First-principles data

DD-RSH-CAM run on silver bismuth tungstate in I-4, #82, neutral interstitial O (Oᵢ), 24-atom supercell finished: theoretical maximum gap around the Fermi energy = 2.930 eV, theoretical HOMO-LUMO energy gap ΔE_HL = 1.612 eV
DFT (PBEsol) run on cubic potassium tantalate finished: K_0 = 202 GPa; vs observed: bulk modulus = 235 GPa (cubic perovskite, adiabatic)
hybrid DFT (HSE06) run on BaCa₂O₃ in P-3m1, #164 finished: theoretical VBM–CBM gap = 3.91 eV
hybrid DFT (HSE06) run on Hf₂NiC(110) surface in Cmcm, #63, 9.8 Å slab finished: electronic DOS in a window of about ±0.2 eV centered on the Fermi energy = 0.388 states/eV per atom
r2SCAN+D3(BJ) run on bismuth indate in Pna2₁, #33 finished: theoretical VBM–CBM gap = 3.46 eV
HISS run on Ca₄AlGa₃As₄O₄ in Cm, #8 finished: reciprocal of the direction-averaged inverse hole effective mass = 0.248 m₀
DFT (PBEsol) run on ZrTi₄(001) surface in I4/m, #87, 8.3 Å slab finished: specific surface energy = 1.75 J m⁻²
DFT (r2SCAN) run on NaReO4 in I41/a, (001) surface, 5.8 Å film finished: average distance from each atom to its closest neighbor = 1.855 Å, film thickness measured between the outermost atomic centers = 4.900 Å, closest atom–atom distance = 1.728 Å
PET-MAD-S 1.6 (machine-learned potential) run on La2Rh3ZnP4 in P-4m2, Mg substituting for Zn, 1 in 4 finished: substitutional energy = -0.57 eV
DFT-LDA run on VCr₈(100) surface in I4/mmm, #139, 17.0 Å slab (remark: doubtful: a missing or small moment may come from starting with too little spin, or none) finished: workfunction = 4.14 eV
DFT (PBEsol) run on ScAuGa in P31m, #157, Au-site Li (LiAu) (next to 6 Ga and 3 Sc), 1 out of 9 finished: substitutional energy = 0.97 eV
DFT (PBEsol) run on Ru5Ni in R32, (10-10) surface, 8.0 Å film finished: workfunction = 4.59 eV